First-principles data

Crystal  Symmetry  Case  Functional  Remark  Result
electron-impact fragmentation of FeBr2(CO) gas into the cation FeBr(CO)⁺ and the atomic anion Br⁻  -  -  r2SCAN-D4//ωB97X-D3(BJ)  not checked against measurements  thermochemical threshold energy at 0 K 8.00 eV
amorphous 1:3:2 indium-gallium-zinc oxide  -  O atom (bonded to 2 Ga and 1 Zn; 3.05 Å from the defect) at interstitial H (charge -1; as H on metal; nearest metals In at 1.8 Å, Ga at 2.7 Å, Ga at 2.7 Å, Zn at 2.8 Å and Zn at 2.9 Å)  HSE06 on r2SCAN geometries  such values missed their lab check; a learned potential made the glass; usually not the lowest form at this charge  quadrupole coupling C_Q of ¹⁷O 4.48 MHz
COS adsorbed on TiN(111), with a full layer of NH in the places of the next N  -  coverage 1.08 per nm², reacted: CHNSO (with NH from the surface, on Ti)  vdW-DF2  not checked against measurements; an idealized termination; other products may be lower  reactive adsorption energy from the gas (negative if exothermic) 0.01 eV
Al3Li  Pm-3m  Al_i, (Al-Al)_Al dumbbell interstitial, ~⟨001⟩ orientation  RPBE + dilute-defect thermodynamics with r2SCAN vibrations  not checked against measurements  log10 of the equilibrium concentration per lattice site at 400 °C (stoichiometric crystal) -15.0; log10 of the equilibrium concentration per lattice site at 400 °C (0.2 at.% excess Al) -15.0; log10 of the equilibrium concentration per lattice site at 400 °C (0.2 at.% excess Li) -15.0
RuAl  Pm-3m  interstitial Ru  r2SCAN  a host atom left its site as it relaxed  relaxation volume (216-site supercell) 27.2 Å³; distance from the defect atom to the nearest Ru atom 2.26 Å; Bader charge of the Ru defect atom -1.36 e
gas-phase dissociative electron attachment e⁻ + GaMe2F → GaMeF + CH3⁻  -  -  PBE0-D3(BJ)//ωB97X-D3(BJ)  not checked against measurements  thermochemical threshold energy at 0 K 3.18 eV
gaseous WCl2(NH2)⁻  -  triplet, anion of: amidodichlorotungsten  ωB97X-D3(BJ)  a ground state's spin is unsure  Hirshfeld charge on the W atom -0.12 e; Hirshfeld charge on each Cl atom -0.34 e; Hirshfeld charge on the amido ligand -0.20 e; Hirshfeld spin population on the W atom 1.79; Hirshfeld spin population on each Cl atom 0.08; Hirshfeld spin population on the amido ligand 0.05
a-TiO2 slab with 4.1 surface OH per nm²  -  reaction O-H* + MoCp2H2 → O-MoH2(C5H5)* + CpH (MoCp2H2 = bis(cyclopentadienyl)dihydridomolybdenum), 1.46 nm² surface unit cell  HSE06-D3(BJ)//r2SCAN+rVV10  r2SCAN+rVV10 missed its lab check on barriers; a lower path may exist; one patch of a glass that a learned potential made  activation barrier (from the adsorbed state) 1.56 eV; transition-state energy (relative to the separated reactants) -0.03 eV